Calculated properties

compound & symmetry & case & method & remark & result \\
\hline
monoclinic InGaZnO4 (indium gallium zinc oxide) & P2/m & P on the O site, with its cations ordered, on the O site with 3 In + 1 Zn neighbours at a mean 2.12 Å, net spin 0 μB at charge +7 and 1 μB at charge +6, in a metastable form at charge +6 & HSE06 & it has rearranged away from the named sites; one charge is never the lowest (negative U); an unsure charge correction & configuration-coordinate difference ΔQ between the q = +7 and q = +6 equilibrium geometries 4.89 amu^½ Å; max. atomic displacement, +7/+6 0.29 Å \\
the reaction MoCl5(g) + 5/3 NH3(g) → Mo(s) + 5/6 N2(g) + 5 HCl(g) & - & - & RPBE//rev-vdW-DF2 & this method missed its lab check, putting depositions too far uphill & ΔE_elec of reaction 1.83 eV; free energy of reaction, ΔGr, at 200 °C and a partial pressure of 1 bar for each gas -0.60 eV; free energy of reaction, ΔGr, at 300 °C and a partial pressure of 1 bar for each gas -1.00 eV; free energy of reaction, ΔGr, at 400 °C and a partial pressure of 1 bar for each gas -1.40 eV \\
aluminum cluster (n = 4) on a bare monoclinic-phase HfO2(-111) substrate & - & lowest form found, unreacted with the surface & r2SCAN+rVV10 & this method missed its lab check & per-atom energy with the bulk metal as zero 0.87 eV; binding energy per atom relative to free atoms (positive = bound) 2.87 eV; splitting energy into 2-atom + 2-atom adsorbed clusters 1.35 eV \\
diamond-structure Ge (Fd-3m) in which Al replaces 1.85% of the atoms (N_Al = 8.1×10²⁰ cm⁻³) & - & periodic array of neutral dopants, at the undoped r2SCAN lattice, no spin-orbit coupling, conduction band edge taken at L & HSE06 on r2SCAN geometries & this method missed its lab check & shift of the absorption edge to higher energy in the dopant-free host with the same number of holes in jellium 0.656 eV; optical mass of the pristine host at the same hole density with compensating jellium 0.293 m₀; unscreened plasma frequency ħω_p (undoped host, same hole density, compensating jellium) 1.95 eV \\
Ta2Si & I4/mcm & off-center O on Si's site & r2SCAN + defect scattering theory & not checked against measurements; spin-orbit coupling would change it & orientationally averaged specific residual resistivity (dilute limit) 33.3 μΩ cm per at.%; a-axis residual resistivity per atomic percent in the dilute limit 37.4 μΩ cm per at.%; Δρ0,c per at.% in the dilute limit 24.9 μΩ cm per at.% \\
TaF3 adsorbate on Al3Ta(110), Al-terminated & - & - & r2SCAN+rVV10//rev-vdW-DF2 & the same calculation in rev-vdW-DF2 missed its lab check & adsorption energy, with more negative values meaning stronger binding -3.64 eV; reaction energy of formation from solid tantalum, gaseous HF and gaseous H2 -4.32 eV \\
gas-phase reaction WCl5 + Si(OOH)(OSiH3)3 → W(OOSi(OSiH3)3)Cl4 + HCl & - & second reactant: a molecular model of a hydroperoxide; surface modeled: silica & ωB97M-V//ωB97X-D3(BJ) & - & Eckart tunneling coefficient of the highest-lying transition state at 100 °C 1.3; Eckart tunneling coefficient of the highest-lying transition state at 200 °C 1.2; Eckart tunneling coefficient of the highest-lying transition state at 300 °C 1.1; Eckart tunneling coefficient of the highest-lying transition state at 400 °C 1.1 \\
bare Rh(111) & - & O atom (in CO; bonded to C; one of 2 alike) of reacted Mo(CO)6 (split into C4MoO4 (on Rh) and 2 × CO (on Rh)), coverage 1.01 per nm² & r2SCAN ΔSCF on r2SCAN+rVV10 geometries & its lab check passed, but had no case like this; other products may be lower & O 1s core-level binding energy (CLBE, Fermi-level reference, aligned to one measured peak) 530.27 eV \\
4H-SiC & P6_3mc & Ti on the C site, 4H polytype, hexagonal (h) C site, charge +2, Ti relaxed off the site, like an interstitial beside a vacancy, no free-carrier scattering, 1e20 defects/cm³, averaged over directions & HSE06 (partly with r2SCAN force constants) + T-matrix and Boltzmann transport & the same calculation in r2SCAN missed its lab check on dopants that give free carriers; the defect's scattering is probably a little low; from a small supercell, whose images affect the defect strongly & phonon thermal conductivity kph at 300 K for a Casimir length of 20 nm 21.0 W/m·K; phonon thermal conductivity kph at 300 K for a Casimir length of 100 nm 39.0 W/m·K; phonon thermal conductivity kph at 300 K for a Casimir length of 1000 nm 68.4 W/m·K \\
EtSH adsorbed on α-cristobalite SiO2(101) with 4.9 Si-CH3 per nm² & - & coverage 0.61 per nm², intact & r2SCAN+rVV10 & - & closest-contact distance between adsorbate H and surface O atoms not bonded to each other 2.38 Å \\
Pt in place of one Ir atom 2.2 Å below the stepped Ir(211) surface & - & - & RPBE on rescaled rev-vdW-DF2 geometries & the same calculation in rev-vdW-DF2 missed its lab check on pure metals & Pt_Ir defect formation energy with chemical potentials from solid Pt and solid Ir 0.21 eV; segregation energy ΔE_seg referenced to a like site 4.6 Å beneath the surface (negative values favour this site) -0.06 eV \\
AlMeCl2 adsorbed on bare NiAl(110) & - & coverage 1.08 per nm², intact & vdW-DF2 & the same calculation in r2SCAN+rVV10 missed its lab check; counts from the monomer, though the vapour can be largely dimers & Ead (negative values indicate attraction to the surface) -0.86 eV \\